Compound & System & Theory & Remark & Isotropic ⁶⁷Zn hyperfine coupling a [MHz] & Axial ⁶⁷Zn hyperfine coupling b (A∥ = a + 2b) [MHz] \\
\hline
wurtzite ZnO & substitutional N impurity at the O site paired with interstitial Li, charge +1, spin 1/2, about Cs symmetry, nucleus: Zn with 3 O at 1.91 to 2.08 Å, 1 N at 1.96 Å and 1 Li at 2.38 Å, 1.96 Å from the atom with the most spin, mean of 2 alike & PBEsol on HSE06 geometries & the isotropic part lacks core polarization & -18.7 & -1.97 \\